First-principles data

Compound & Space group & System & Method & Remark & Result \\
\hline
zinc-blende ZnS & - & diffusion of interstitial Pd, path: the lowest for long-range travel, charge 0 & DFT-r2SCAN & not checked against measurements & migration energy E$_m$ at ΔV/V$_0$ = -1.5% (hydrostatic) 0.416 eV; migration energy E$_m$ at ΔV/V$_0$ = +1.5% (hydrostatic) 0.349 eV; lowest migration barrier over all orientations under -2% biaxial strain in the (001) plane 0.401 eV; lowest migration barrier over all orientations under +2% biaxial strain in the (001) plane 0.314 eV; migration energy at -1% strain under uniaxial stress along [110], most favorable orientation 0.377 eV; migration energy at +1% strain under uniaxial stress along [110], most favorable orientation 0.360 eV \\
anatase TiO2 & I41/amd & Ni migration by the interstitial mechanism, path: the lowest for long-range travel, charge +2 & DFT-r2SCAN & a rival form or path lies close; the supercell may bias an open shell's anisotropy; not checked against measurements & migration energy E$_m$ at ΔV/V$_0$ = -1.5% (hydrostatic) 0.672 eV; migration energy E$_m$ at ΔV/V$_0$ = +1.5% (hydrostatic) 0.616 eV; E$_m$ at -2% biaxial (001) in-plane strain 0.516 eV; E$_m$ at +2% biaxial (001) in-plane strain 0.768 eV; migration energy at -1% strain under uniaxial stress along [100], most favorable orientation 0.565 eV; migration energy at +1% strain under uniaxial stress along [100], most favorable orientation 0.620 eV \\